DFT results

We ran DFT-r2SCAN on iodine diffusing interstitially in TiSi2 (Cmcm, No. 63) (ground state I on an Si site with that Si atom ejected, highest saddle for diffusion in the (010) plane, I coordinated by 2 Ti and 8 Si, host Si relaxed off lattice sites) (remark: rough, from a coarse k-mesh) and found that its relaxation volume is 41.2 Å^3. We ran r2SCAN+rVV10 on an N atom (in CH3N; bonded to C, and to 3 Cu of the surface) of the adsorbed product of the step NMe2* → NMe* + CH3* (earlier: NMe2 is adsorbed alone) on clean Cu(111) surface (surface concentration Γ = 1.14 nm⁻²) (remark: the product may have lower forms) and found that its bonded N–C distance is 1.45 Å, its minimum adsorbate–substrate bond length d(N–Cu) is 1.89 Å, its d_max(N–Cu) to the surface is 1.90 Å and its height above the topmost non-hydrogen atom of the adsorbate-free surface is 1.2 Å. When solid La(bipy)(hfac)3 (molecular lattice, sp. gr. P-1, primitive-cell Z = 4, hypothetical packing borrowed from the Tb congener, ordered version of a disordered structure) is calculated with r2SCAN-D4//rev-vdW-DF2 (remark: the same calculation in rev-vdW-DF2 missed its lab check on differences between like compounds), the E_sub (no ZPE or thermal corrections) is 168.5 kJ/mol, the Δ_subH at 298 K (approximated by static Δ_subE − 2RT) is 163.6 kJ/mol and the D4 contribution to ΔE_sub (static) is 107.8 kJ/mol. We ran r2SCAN with semicore states on an O atom (bonded to 1 In and 3 Zn at 1.91 to 2.16 Å) in amorphous indium gallium zinc oxide with an atomic ratio of In:Ga:Zn = 1:1:4 (defect-free quenched configuration #5) (remark: such values missed their lab check; a learned potential made the glass) and found that its ¹⁷O quadrupole coupling C_Q (eQV_zz/h) is -3.03 MHz.